Calculations on Bi5Sm3Zr (P6_3/mcm, No. 193) with DFT (r2SCAN) yield a mass density of 10.09 g/cm³, an energy relative to competing phases of 45 meV per atom and a density of states at the Fermi energy of 0.36 per eV per atom.
With rev-vdW-DF2, we obtain for As2Cs2GaK (Ibam, No. 72) a mass density of 4.21 g/cm³.
As measured, GeS2 (phase not stated) has a density of 2.9 g/cm³ and a cohesive energy of 3.63 eV per atom (heats of formation). Calculations on GeS2 (P-3m1, No. 164) with DFT (PBE) yield a mass density of 3.17 g/cm³, an energy relative to competing phases of 137 meV per atom and an E_coh per atom of 3.49 eV per atom.
With DFT (r2SCAN), we obtain for GaO2Tl (I-42d, No. 122) a mass density of 7.95 g/cm³, an energy relative to competing phases of 26 meV per atom and an E_coh per atom of 4.20 eV per atom.
Calculations on N2OTaYb (Pnma, No. 62) with DFT (r2SCAN) yield a mass density of 10.98 g/cm³, an E_coh per atom of 6.47 eV per atom and a density of states at the Fermi energy of 0.36 per eV per atom.
With DFT (r2SCAN), we obtain for Be3Hf2Ni (R-3m, No. 166) a mass density of 9.59 g/cm³, an E_coh per atom of 5.02 eV per atom and a density of states at the Fermi energy of 0.65 per eV per atom.
Measurements on CuLi3O3 (P42/mnm) find a density of 3.17 g/cm³ (Li3AuO3 type, powder). Calculations on CuLi3O3 (P4_2/mnm, No. 136) with DFT (r2SCAN) yield a mass density of 3.29 g/cm³, an energy relative to competing phases of -44 meV per atom and an E_coh per atom of 4.08 eV per atom.
Experiment gives LuO4V (zircon-type, I41/amd) a density of 6.266 g/cm³ (single crystal, 296 K, X-ray density, single-crystal X-ray diffraction). Calculations on scheelite-type LuO4V with DFT (r2SCAN) yield a mass density of 7.09 g/cm³, an energy relative to competing phases of 21 meV per atom and an E_coh per atom of 6.62 eV per atom.
Calculations on BeF2Li2O (R3m, No. 160) with DFT (r2SCAN) yield a mass density of 2.84 g/cm³, an energy relative to competing phases of 37 meV per atom and an E_coh per atom of 5.00 eV per atom.
Calculations on GeN6P2Si (C2/c, No. 15) with DFT (r2SCAN) yield a mass density of 4.66 g/cm³ and an E_coh per atom of 4.89 eV per atom.
Experiment gives Ga3O3(PO4) (R3m) a density of 4.843 g/cm³ (trigonal, calculated from X-ray cell). With DFT (PBE), we obtain for Ga3O3(PO4) (R3m) a mass density of 4.62 g/cm³ and an E_coh per atom of 4.98 eV per atom.
With DFT (r2SCAN), we obtain for HO6V3 (Cm, No. 8) a mass density of 4.32 g/cm³, an energy relative to competing phases of -7 meV per atom and an E_coh per atom of 5.77 eV per atom.
Calculations on Cl2K4MnTe2 (P4_2/mmc, No. 131) with r2SCAN+rVV10 yield a mass density of 2.97 g/cm³, an energy relative to competing phases of 30 meV per atom and an E_coh per atom of 3.23 eV per atom.
Calculations on AuCs2KO2 (P4_2/mnm, No. 136) with r2SCAN+rVV10 yield a mass density of 5.63 g/cm³, an energy relative to competing phases of 39 meV per atom and an E_coh per atom of 3.15 eV per atom.
With r2SCAN+rVV10, we obtain for ReCl4 (P2/c) a mass density of 4.45 g/cm³, an energy relative to competing phases of 13 meV per atom and an E_coh per atom of 3.53 eV per atom.
Calculations on LaPbPt2 (P6_3/mmc, No. 194) with DFT (r2SCAN) yield a mass density of 13.38 g/cm³, an E_coh per atom of 5.36 eV per atom and a density of states at the Fermi energy of 0.51 per eV per atom.
Calculations on MnRuRhSb (F-43m) with DFT (r2SCAN) yield a mass density of 10.41 g/cm³, an energy relative to competing phases of 13 meV per atom, an E_coh per atom of 4.75 eV per atom and a density of states at the Fermi energy of 0.36 per eV per atom.
Calculations on Fe3GaGe2 (P6/mmm, No. 191) with DFT (PBE) yield a mass density of 7.27 g/cm³, an energy relative to competing phases of -32 meV per atom, an E_coh per atom of 4.32 eV per atom and a density of states at the Fermi energy of 0.41 per eV per atom.
With DFT (r2SCAN), we obtain for Fe8Ge (R-3, No. 148) a mass density of 8.08 g/cm³, an energy relative to competing phases of -3 meV per atom, an E_coh per atom of 4.63 eV per atom and a density of states at the Fermi energy of 0.43 per eV per atom.
Calculations on FeBe3 (P3m1) with DFT (r2SCAN) yield a mass density of 4.05 g/cm³, an energy relative to competing phases of 33 meV per atom, an E_coh per atom of 4.16 eV per atom and a density of states at the Fermi energy of 0.43 per eV per atom.
With DFT (PBEsol), we obtain for IrOsTb6 (P2_1/m, No. 11) a mass density of 10.76 g/cm³ and a density of states at the Fermi energy of 1.02 per eV per atom.
With DFT (r2SCAN), we obtain for LaNi4Al (P-6m2) a mass density of 7.53 g/cm³, an energy relative to competing phases of 53 meV per atom, an E_coh per atom of 4.72 eV per atom and a density of states at the Fermi energy of 0.59 per eV per atom.
With DFT (r2SCAN), we obtain for VWNi6 (P4/mmm) a mass density of 10.84 g/cm³, an E_coh per atom of 5.20 eV per atom and a density of states at the Fermi energy of 0.539 per eV per atom.
With DFT (r2SCAN), we obtain for GdRu4Si3V (P4/nmm, No. 129) a mass density of 8.59 g/cm³, an energy relative to competing phases of -30 meV per atom, an E_coh per atom of 6.16 eV per atom and a density of states at the Fermi energy of 0.18 per eV per atom.